{"compound": "Mo_5 cluster on 1L-WSe₂", "system": "lowest-energy isomer identified, without surface reaction", "method": "r²SCAN+rVV10", "remark": "this method missed its lab check", "cluster binding energy per atom vs. separated adatoms on the surface (positive = bound) [eV]": 2.17, "excess energy per atom relative to the bulk metal [eV]": 3.09, "binding energy per atom relative to free atoms (positive = bound) [eV]": 2.90}
{"compound": "a 4-atom Ir cluster on α-cristobalite SiO2(101) with 4.9 Cl per nm²", "system": "lowest form found, unreacted with the surface", "method": "rev-vdW-DF2", "remark": "the same calculation in r2SCAN+rVV10 missed its lab check; a much lower form may have been missed; rests on an intact structure that is metastable against reacting with the surface; a cluster reacted with the surface in this method; the flat form may be barely stable, or a saddle; the heaped form may be barely stable, or a saddle", "cluster binding energy per atom vs. separated adatoms on the surface (positive = bound) [eV]": 2.28, "reaction energy for cluster(N) → cluster(N−1) + isolated adatom, all adsorbed [eV]": 3.83, "excess energy per atom relative to the bulk metal [eV]": 3.66, "binding energy per atom relative to free atoms (positive = bound) [eV]": 4.05}
{"compound": "Ag_2 on ML 1T-HfS₂", "system": "lowest-energy isomer identified, without surface reaction", "method": "HSE06+D3(BJ)//r²SCAN+rVV10", "remark": "the same calculation in r2SCAN+rVV10 missed its lab check; the program warned about an electronic state", "cluster binding energy per atom vs. separated adatoms on the surface (positive = bound) [eV]": -0.02, "reaction energy for cluster(N) → cluster(N−1) + isolated adatom, all adsorbed [eV]": -0.05, "binding energy per atom relative to free atoms (positive = bound) [eV]": 1.36}
{"compound": "cluster of 4 Ru atoms on the bare TiN(100) surface", "system": "lowest-energy isomer identified, without surface reaction", "method": "r²SCAN+rVV10", "remark": "this method missed its lab check", "cluster binding energy per atom vs. separated adatoms on the surface (positive = bound) [eV]": 0.93, "reaction energy for cluster(N) → cluster(N−1) + isolated adatom, all adsorbed [eV]": 1.44, "excess energy per atom relative to the bulk metal [eV]": 2.10, "binding energy per atom relative to free atoms (positive = bound) [eV]": 4.57, "E_frag (2 + 2 atoms, fragments adsorbed) [eV]": 1.60}
{"compound": "4-atom Cu cluster on β-Si3N4(0001) with 6.0 Si-H and 6.0 NH per nm²", "system": "lowest-energy isomer identified, without surface reaction", "method": "HSE06+D3(BJ)//r²SCAN+rVV10", "remark": "the same calculation in r2SCAN+rVV10 missed its lab check; rests on an intact structure that is metastable against reacting with the surface", "cluster binding energy per atom vs. separated adatoms on the surface (positive = bound) [eV]": 1.21, "binding energy per atom relative to free atoms (positive = bound) [eV]": 1.81, "E_frag (2 + 2 atoms, fragments adsorbed) [eV]": 0.51}
{"compound": "magnesium cluster (n = 4) on a graphene support", "system": "lowest-energy isomer identified, without surface reaction", "method": "rev-vdW-DF2", "remark": "the same calculation in r2SCAN+rVV10 missed its lab check; a larger cell may hold a lower, longer shape", "cluster binding energy per atom vs. separated adatoms on the surface (positive = bound) [eV]": 0.22, "reaction energy for cluster(N) → cluster(N−1) + isolated adatom, all adsorbed [eV]": 0.65, "excess energy per atom relative to the bulk metal [eV]": 1.00, "binding energy per atom relative to free atoms (positive = bound) [eV]": 0.37, "E_frag (2 + 2 atoms, fragments adsorbed) [eV]": 0.74}
{"compound": "a 2-atom Ni cluster on bare GaAs(110)", "system": "lowest form found, including any reaction with the surface", "method": "DFT-PBEsol", "remark": "the same calculation in r2SCAN+rVV10 missed its lab check; an atom lies within the surface; it reacts with the surface, and a lower structure may well be missing", "cluster binding energy per atom vs. separated adatoms on the surface (positive = bound) [eV]": 0.01, "excess energy per atom relative to the bulk metal [eV]": 0.83, "binding energy per atom relative to free atoms (positive = bound) [eV]": 4.62}
{"compound": "a 6-atom Mn cluster on bare monoclinic HfO2(-111)", "system": "lowest form found, unreacted with the surface", "method": "r²SCAN+rVV10", "remark": "this method missed its lab check; rests on an intact structure that is metastable against reacting with the surface; the flat form isn't level", "cluster binding energy per atom vs. separated adatoms on the surface (positive = bound) [eV]": 0.74, "reaction energy for cluster(N) → cluster(N−1) + isolated adatom, all adsorbed [eV]": 1.26}
{"compound": "5-atom Co cluster on clean Si(100), p(2×2) asymmetric-dimer reconstruction", "system": "lowest-energy isomer identified, without surface reaction", "method": "rev-vdW-DF2", "remark": "the same calculation in r2SCAN+rVV10 missed its lab check; an atom lies within the surface; rests on an intact structure that is metastable against reacting with the surface; its magnetic state differs between methods", "cluster binding energy per atom vs. separated adatoms on the surface (positive = bound) [eV]": 0.31, "excess energy per atom relative to the bulk metal [eV]": 0.53, "binding energy per atom relative to free atoms (positive = bound) [eV]": 4.64, "E_frag (3 + 2 atoms, fragments adsorbed) [eV]": 1.86}
{"compound": "a 3-atom Mo cluster on Ti(0001)", "system": "lowest form found, unreacted with the surface", "method": "DFT-PBEsol", "remark": "the same calculation in r2SCAN+rVV10 missed its lab check; includes a change of the slab's own moment; rests on an intact structure that is metastable against reacting with the surface; the program warned about an electronic state; the slab's magnetism may be an artefact", "cluster binding energy per atom vs. separated adatoms on the surface (positive = bound) [eV]": 0.47, "reaction energy for cluster(N) → cluster(N−1) + isolated adatom, all adsorbed [eV]": 0.82}
{"compound": "cluster of 3 Ni atoms on the clean β-Mo₂N(001) surface", "system": "lowest-energy isomer identified, without surface reaction", "method": "DFT-PBEsol", "remark": "the same calculation in r2SCAN+rVV10 missed its lab check; rests on an intact structure that is metastable against reacting with the surface", "cluster binding energy per atom vs. separated adatoms on the surface (positive = bound) [eV]": 0.10, "reaction energy for cluster(N) → cluster(N−1) + isolated adatom, all adsorbed [eV]": 0.57, "excess energy per atom relative to the bulk metal [eV]": 0.50, "binding energy per atom relative to free atoms (positive = bound) [eV]": 4.96}
{"compound": "cluster of 2 Mo atoms on the bare RuO₂(110) surface", "system": "lowest-energy isomer identified, without surface reaction", "method": "DFT-PBEsol", "remark": "the same calculation in r2SCAN+rVV10 missed its lab check; includes a change of the slab's own moment; a much lower form may have been missed; rests on an intact structure that is metastable against reacting with the surface; the slab's magnetism may be an artefact", "cluster binding energy per atom vs. separated adatoms on the surface (positive = bound) [eV]": 0.14, "reaction energy for cluster(N) → cluster(N−1) + isolated adatom, all adsorbed [eV]": 0.28}